With PBEsol, we obtain for Hf2TiN (space group Immm) a S-wave velocity of the polycrystalline material of 2.790 km/s and a Debye characteristic temperature from elastic data of 368.1 K. Calculations on Ga₄InAs₂Sb₃ (space group I-4m2, No. 119) with HSE06 yield an electron effective mass m* of 0.03 m_0.